amorphous 1:3:2 indium-gallium-zinc oxide, O atom (bonded to 3 In and 1 Zn; 3.79 Å from the defect) at interstitial H (charge -1; as a hydroxyl; nearest metals Ga at 2.4 Å, Zn at 2.5 Å, In at 3.1 Å, Ga at 3.4 Å and Zn at 3.7 Å) | r2SCAN (remark: not checked against measurements; a learned potential made the glass; it may ionize in a larger cell; metals trap two of the electrons, and in HSE06 such forms are almost never as stable as charge +1; without the cell's charged background, about 0.2 eV higher per unit of positive charge; with the core hole its sign may differ) | initial-state O 1s binding-energy shift (relative to its element's mean in the defect-free film) -0.49 eV | initial-state O 1s binding-energy shift (relative to the same atom without the defect) 0.15 eV
amorphous In-Ga-Zn oxide (In:Ga:Zn = 1:1:2), O atom (bonded to 1 In, 1 Ga and 1 Zn; 3.31 Å from the defect) at interstitial H (charge +1; as a hydroxyl; nearest metals Zn at 2.3 Å, In at 2.6 Å, In at 2.8 Å, Ga at 2.8 Å and Zn at 3.3 Å) | r2SCAN (remark: not checked against measurements; a learned potential made the glass; without the cell's charged background, about 0.2 eV higher per unit of positive charge; with the core hole its sign may differ) | initial-state O 1s binding-energy shift (relative to its element's mean in the defect-free film) -0.28 eV | initial-state O 1s binding-energy shift (relative to the same atom without the defect) 0.14 eV
amorphous 3:1:2 indium-gallium-zinc oxide, O atom (bonded to 2 In and 1 Ga; 2.73 Å from the defect) at interstitial H (charge -1; as H on metal; nearest metals Zn at 1.7 Å, Zn at 1.7 Å, In at 3.0 Å, In at 3.2 Å and Ga at 3.3 Å) | r2SCAN (remark: not checked against measurements; a learned potential made the glass; the structure isn't a minimum in HSE06; usually not the lowest form at this charge; includes a lasting rearrangement of the glass; without the cell's charged background, about 0.2 eV higher per unit of positive charge; with the core hole its sign may differ) | initial-state O 1s binding-energy shift (relative to its element's mean in the defect-free film) -0.35 eV | initial-state O 1s binding-energy shift (relative to the same atom without the defect) -0.05 eV
amorphous InGaZnO4 of low density (5.53 g/cm³), O atom (neighbours Ga at 1.84 Å (which has 4 O), Ga at 1.87 Å (4 O), In at 2.18 Å (6 O)), defect-free, quenched sample 4 | r2SCAN (remark: not checked against measurements; a learned potential made the glass) | initial-state O 1s binding-energy shift (relative to its element's mean in the defect-free film) 0.11 eV
amorphous 1:3:6 indium-gallium-zinc oxide, O atom (bonded to 2 In and 2 Zn; 3.80 Å from the defect) at an O vacancy (charge +2; the missing O was bonded to 1 In and 3 Zn; nearest metals Zn at 2.2 Å, In at 2.4 Å, Zn at 2.8 Å, Ga at 3.0 Å and Zn at 3.0 Å) | r2SCAN (remark: not checked against measurements; a learned potential made the glass; without the cell's charged background, about 0.2 eV higher per unit of positive charge; with the core hole its sign may differ) | initial-state O 1s binding-energy shift (relative to its element's mean in the defect-free film) 0.08 eV | initial-state O 1s binding-energy shift (relative to the same atom without the defect) -0.06 eV
a-InZnO (In:Zn = 1:3), O atom (bonded to 4 Zn; 2.90 Å from the defect) at interstitial H (charge -1; as H on metal; nearest metals Zn at 1.7 Å, Zn at 1.7 Å, In at 2.6 Å, Zn at 2.8 Å and Zn at 3.0 Å) | r2SCAN (remark: not checked against measurements; a learned potential made the glass; usually not the lowest form at this charge; includes a lasting rearrangement of the glass; without the cell's charged background, about 0.2 eV higher per unit of positive charge; with the core hole its sign may differ) | initial-state O 1s binding-energy shift (relative to its element's mean in the defect-free film) 0.03 eV | initial-state O 1s binding-energy shift (relative to the same atom without the defect) -0.08 eV
amorphous 1:1:4 indium-gallium-zinc oxide, O atom (neighbours Ga at 1.83 Å (which has 3 O), Zn at 1.99 Å (5 O), Zn at 2.07 Å (4 O), Zn at 2.14 Å (5 O); 2.78 Å from the defect) at interstitial H (charge -1; as H on metal; nearest metals Ga at 1.6 Å, Zn at 2.6 Å, Zn at 2.9 Å, Zn at 3.0 Å and Zn at 3.0 Å) | r2SCAN (remark: not checked against measurements; a learned potential made the glass; usually not the lowest form at this charge; without the cell's charged background, about 0.2 eV higher per unit of positive charge; with the core hole its sign may differ) | initial-state O 1s binding-energy shift (relative to its element's mean in the defect-free film) -0.27 eV | initial-state O 1s binding-energy shift (relative to the same atom without the defect) -0.31 eV
a-InZnO (In:Zn = 1:2), O atom (bonded to 2 In and 2 Zn; 2.90 Å from the defect) at an O vacancy (charge 0; the missing O was bonded to 2 In and 2 Zn; nearest metals In at 2.0 Å, Zn at 2.0 Å, Zn at 2.1 Å, In at 2.4 Å and Zn at 3.4 Å) | r2SCAN (remark: not checked against measurements; a learned potential made the glass; it may ionize in a larger cell; with the core hole its sign may differ) | initial-state O 1s binding-energy shift (relative to its element's mean in the defect-free film) -0.36 eV | initial-state O 1s binding-energy shift (relative to the same atom without the defect) 0.17 eV
amorphous 2:1:3 indium-gallium-zinc oxide, O atom (bonded to 2 In, 1 Ga and 1 Zn; 2.62 Å from the defect) at interstitial H (charge +1; as a hydroxyl; nearest metals Ga at 2.4 Å, In at 2.6 Å, In at 2.7 Å, In at 2.8 Å and In at 3.1 Å) | r2SCAN (remark: not checked against measurements; a learned potential made the glass; without the cell's charged background, about 0.2 eV higher per unit of positive charge; with the core hole its sign may differ) | initial-state O 1s binding-energy shift (relative to its element's mean in the defect-free film) 0.52 eV | initial-state O 1s binding-energy shift (relative to the same atom without the defect) 0.08 eV
amorphous 5:1:6 indium-gallium-zinc oxide, O atom (bonded to 3 In; to 4 In without the defect; 2.70 Å from the defect) at an O vacancy (charge +2; the missing O was bonded to 4 In; nearest metals In at 1.8 Å, In at 2.2 Å, In at 2.2 Å, In at 2.8 Å and In at 3.6 Å) | r2SCAN (remark: not checked against measurements; a learned potential made the glass; includes a lasting rearrangement of the glass; without the cell's charged background, about 0.2 eV higher per unit of positive charge; with the core hole its sign may differ) | initial-state O 1s binding-energy shift (relative to its element's mean in the defect-free film) 0.17 eV | initial-state O 1s binding-energy shift (relative to the same atom without the defect) 0.09 eV
am-In$_{2}$O$_{3}$, O atom (bonded to 3 In; 3.26 Å from the defect) at an O vacancy holding two H (charge 0; as two H on metals; the missing O was bonded to 4 In; nearest metals In at 2.0 Å, In at 2.2 Å, In at 2.3 Å, In at 2.6 Å and In at 3.7 Å) | r2SCAN (remark: not checked against measurements; a learned potential made the glass; with the core hole its sign may differ) | initial-state O 1s binding-energy shift (relative to its element's mean in the defect-free film) -0.33 eV | initial-state O 1s binding-energy shift (relative to the same atom without the defect) -0.03 eV
a-InGaO (In:Ga = 1:5), O atom (bonded to 3 Ga; to 4 Ga without the defect; 3.12 Å from the defect) at an O vacancy (charge +2; the missing O was bonded to 1 In and 3 Ga; nearest metals In at 2.0 Å, Ga at 2.2 Å, Ga at 2.4 Å, Ga at 2.8 Å and Ga at 3.3 Å) | r2SCAN (remark: not checked against measurements; a learned potential made the glass; includes a lasting rearrangement of the glass; without the cell's charged background, about 0.2 eV higher per unit of positive charge; with the core hole its sign may differ) | initial-state O 1s binding-energy shift (relative to its element's mean in the defect-free film) 0.45 eV | initial-state O 1s binding-energy shift (relative to the same atom without the defect) -0.21 eV
amorphous 2:1:1 indium-gallium-zinc oxide, O atom (bonded to 2 In and 1 Zn; to 3 In and 1 Ga without the defect; 1.69 Å from the defect) at an O vacancy holding two H (charge +2; as one H on metal and a hydroxyl; the missing O was bonded to 1 In, 1 Ga and 1 Zn; nearest metals Ga at 1.8 Å, Zn at 2.1 Å, In at 2.1 Å, Ga at 3.0 Å and Zn at 3.6 Å) | r2SCAN (remark: not checked against measurements; a learned potential made the glass; includes a lasting rearrangement of the glass; without the cell's charged background, about 0.2 eV higher per unit of positive charge; with the core hole its sign may differ) | initial-state O 1s binding-energy shift (relative to its element's mean in the defect-free film) 0.19 eV | initial-state O 1s binding-energy shift (relative to the same atom without the defect) -0.04 eV
amorphous 4:2:3 indium-gallium-zinc oxide, O atom (bonded to 2 Ga and 1 Zn; 2.61 Å from the defect) at an O vacancy holding one H (charge -1; as H on metal; the missing O was bonded to 2 In and 1 Ga; nearest metals Ga at 1.7 Å, In at 2.1 Å, Zn at 2.7 Å, In at 3.4 Å and Zn at 3.5 Å) | r2SCAN (remark: not checked against measurements; a learned potential made the glass; it may ionize in a larger cell; metals trap two of the electrons, and in HSE06 such forms are almost never as stable as charge +1; includes a lasting rearrangement of the glass; without the cell's charged background, about 0.2 eV higher per unit of positive charge; with the core hole its sign may differ) | initial-state O 1s binding-energy shift (relative to its element's mean in the defect-free film) -0.25 eV | initial-state O 1s binding-energy shift (relative to the same atom without the defect) -0.10 eV
amorphous In-Ga-Zn oxide (In:Ga:Zn = 3:1:1), O atom (bonded to 2 In, 1 Ga and 1 Zn; 3.84 Å from the defect) at an O vacancy holding one H (charge +1; as H on metal; the missing O was bonded to 2 In and 1 Zn; nearest metals In at 1.9 Å, In at 2.2 Å, Zn at 3.0 Å, Ga at 3.2 Å and In at 3.7 Å) | r2SCAN (remark: not checked against measurements; a learned potential made the glass; includes a lasting rearrangement of the glass; without the cell's charged background, about 0.2 eV higher per unit of positive charge; with the core hole its sign may differ) | initial-state O 1s binding-energy shift (relative to its element's mean in the defect-free film) 0.53 eV | initial-state O 1s binding-energy shift (relative to the same atom without the defect) 0.23 eV
a-GaZnO (Ga:Zn = 1:2), O atom (bonded to 2 Ga and 2 Zn; 2.81 Å from the defect) at an O vacancy holding one H (charge -1; as H on metal; the missing O was bonded to 2 Ga and 2 Zn; nearest metals Ga at 1.8 Å, Zn at 2.6 Å, Zn at 2.8 Å, Zn at 3.3 Å and Zn at 3.4 Å) | r2SCAN (remark: not checked against measurements; a learned potential made the glass; metals trap two of the electrons, and in HSE06 such forms are almost never as stable as charge +1; includes a lasting rearrangement of the glass; without the cell's charged background, about 0.2 eV higher per unit of positive charge; with the core hole its sign may differ) | initial-state O 1s binding-energy shift (relative to its element's mean in the defect-free film) 0.44 eV | initial-state O 1s binding-energy shift (relative to the same atom without the defect) -0.21 eV
amorphous In-Ga-Zn oxide (In:Ga:Zn = 2:2:1), O atom (neighbours Zn at 1.89 Å (which has 4 O), In at 2.05 Å (6 O), In at 2.12 Å (6 O)), defect-free, quenched sample 3 | r2SCAN (remark: not checked against measurements; a learned potential made the glass) | initial-state O 1s binding-energy shift (relative to its element's mean in the defect-free film) -0.82 eV
amorphous 5:1:3 indium-gallium-zinc oxide, O atom (neighbours Ga at 1.89 Å (which has 4 O), Zn at 2.02 Å (4 O), In at 2.24 Å (6 O), In at 2.42 Å (5 O); 2.7 Å from the defect) at an O vacancy (charge 0; the missing O was bonded to 4 In; nearest metals In at 1.7 Å, In at 1.9 Å, In at 2.1 Å, In at 2.6 Å and Zn at 3.2 Å) | r2SCAN (remark: not checked against measurements; a learned potential made the glass; it may ionize in a larger cell; with the core hole its sign may differ) | initial-state O 1s binding-energy shift (relative to its element's mean in the defect-free film) 0.01 eV | initial-state O 1s binding-energy shift (relative to the same atom without the defect) 0.65 eV
a-InZnO (In:Zn = 2:1), O atom (bonded to 4 In; to 3 In without the defect; 3.40 Å from the defect) at interstitial H (charge -1; as a hydroxyl; nearest metals Zn at 2.3 Å, Zn at 2.5 Å, In at 2.7 Å, In at 2.9 Å and In at 2.9 Å) | r2SCAN (remark: not checked against measurements; a learned potential made the glass; it may ionize in a larger cell; metals trap two of the electrons, and in HSE06 such forms are almost never as stable as charge +1; includes a lasting rearrangement of the glass; without the cell's charged background, about 0.2 eV higher per unit of positive charge; with the core hole its sign may differ) | initial-state O 1s binding-energy shift (relative to its element's mean in the defect-free film) -0.13 eV | initial-state O 1s binding-energy shift (relative to the same atom without the defect) -0.02 eV
amorphous Ga-Zn oxide (Ga:Zn = 5:1), O atom (bonded to 3 Ga; 2.89 Å from the defect) at an O vacancy holding one H (charge +1; as H on metal; the missing O was bonded to 2 Ga and 1 Zn; nearest metals Ga at 1.9 Å, Ga at 2.0 Å, Ga at 3.2 Å, Ga at 3.3 Å and Zn at 3.5 Å) | r2SCAN (remark: not checked against measurements; a learned potential made the glass; without the cell's charged background, about 0.2 eV higher per unit of positive charge; with the core hole its sign may differ) | initial-state O 1s binding-energy shift (relative to its element's mean in the defect-free film) 0.72 eV | initial-state O 1s binding-energy shift (relative to the same atom without the defect) 0.25 eV
amorphous In-Ga-Zn oxide (In:Ga:Zn = 2:3:1), O atom (bonded to 3 Ga; 3.21 Å from the defect) at interstitial H (charge -1; as a hydroxyl; nearest metals Ga at 2.5 Å, Ga at 2.7 Å, In at 2.8 Å, In at 3.0 Å and Ga at 3.2 Å) | r2SCAN (remark: not checked against measurements; a learned potential made the glass; it may ionize in a larger cell; metals trap two of the electrons, and in HSE06 such forms are almost never as stable as charge +1; without the cell's charged background, about 0.2 eV higher per unit of positive charge; with the core hole its sign may differ) | initial-state O 1s binding-energy shift (relative to its element's mean in the defect-free film) 0.30 eV | initial-state O 1s binding-energy shift (relative to the same atom without the defect) -0.19 eV